compound	case	method	remark	shortest Br-Si distance (adsorbate Br, surface Si) [Å]
Br adatom on Si-terminated NbSi<sub>2</sub>(10-12) at an Si precoverage of 15.6 nm⁻²	1.53 nm² surface supercell	rev-vdW-DF2	the surface itself rearranges; the layer rearranges into a lower form than its reference; an adsorbed state may be short-lived; the layer has a lower arrangement that the search missed; the layer is metastable	2.28